Q: What does r²SCAN give for GaB (P$\bar{1}$, #2)?
A: The net magnetic moment is 0.00 μB/atom.

Task: estimate the r²SCAN result for MgMn3Te6 (P-31c).
Answer: net magnetic moment 1.10 μB/atom

Q: What does r2SCAN+rVV10 give for Ni$_2$HfZrS$_6$ (I4$_1$md, #109)?
A: The net magnetic moment is 0.00 μB/atom.

Q: What does HSE06 give for CaBe3O4 (P-62c)?
A: The net magnetic moment is 0.00 μB/atom.

Q: What does r2SCAN+rVV10 give for ZnInTe (Cm, #8)?
A: The net magnetic moment is 0.00 μB/atom.

Q: What does r2SCAN+U give for Li$_{12}$MnO$_7$ (Pnma, #62)?
A: The net magnetic moment is 0.00 μB/atom.

Q: What does r2SCAN+rVV10 give for Ag$_2$Nb$_2$S$_5$ (Pmc2$_1$, #26)?
A: The net magnetic moment is 0.00 μB/atom.

Q: What does r²SCAN give for Sc$_4$SnO (C2/c, #15)?
A: The net magnetic moment is 0.00 μB/atom.

Task: estimate the r2SCANh result for MgZnS$_2$ (I$\bar{4}$2d, #122).
Answer: net magnetic moment 0.00 μB/atom

Q: What does r2SCAN+U+rVV10 give for YBiCoO6 (P4/nmm)?
A: The net magnetic moment is 0.15 μB/atom.

Q: What does r²SCAN give for GdBiO$_3$ (P31m, #157) (remark: the magnetic order is undecided)?
A: The net magnetic moment is 0.47 μB/atom.

Q: What does r²SCAN give for CoGe$_7$ (P$\bar{4}$3m, #215)?
A: The net magnetic moment is 0.00 μB/atom.